{"formula": "(101) face of alpha-cristobalite SiO2 carrying 4.9 hydroxyls per square nanometre as single silanols", "case": "C atom (in C3H10HfNO2; bonded to 3 H and N) of the adsorbed product of the step O-Hf(NEtMe)2(OH)* + H2O → O-Hf(NEtMe)(OH)2* + HNEtMe (earlier: Hf(NEtMe)4 binds at O-H and loses NEtMe as HNEtMe, then H2O replaces the grafted group's NEtMe with OH, releasing HNEtMe), coverage 0.61 per nm²", "xc": "PBEsol ΔSCF on r²SCAN+rVV10 geometries", "remark": "not checked against measurements; the product may have lower forms", "C 1s core-level shift relative to C bonded to 3 H and one N in gas-phase Hf(NEtMe)4 [eV]": 0.52}